Calculations on TlTiSe<sub>2</sub> (thallium titanium selenide) (P6<sub>3</sub>/mmc) with GGA-PBEsol yield a ΔH<sub>f</sub> of -0.89 eV atom⁻¹.

With rev-vdW-DF2, we obtain for CsBi(CO<sub>3</sub>)<sub>2</sub> (P2<sub>1</sub>) a ΔH<sub>f</sub> of -1.58 eV atom⁻¹.

With r2SCAN+DMFT at 600 K with no U on the anions, paramagnetic, from the conductivity under 0.5 eV, we obtain for Sr<sub>4</sub>Ti<sub>3</sub>TaO<sub>12</sub> (strontium titanium tantalum oxide) (Im-3m) (double counting: following, bands: r2scan, kelvin: 600, wavelength: 5000) a DMFT plasma frequency from the optical conductivity below 0.5 eV of 2.41 eV.

Calculations on ZnSi<sub>2</sub>Se (R3m) (temperature: 300, grain: 20) with r²SCAN yield a c-axis κ<sub>lat</sub> at 300 K from first-principles Boltzmann transport (r²SCAN) of 17.83 W/(m·K).